First-principles data

| Compound | Symmetry | Functional | Bulk modulus [GPa] | experiment |
|---|---|---|---|---|
| galena (lead sulfide) | #225 | BEEF-vdW | 50 | bulk modulus 59.3 GPa (galena, single crystal, 298 K, from single-crystal elastic constants) |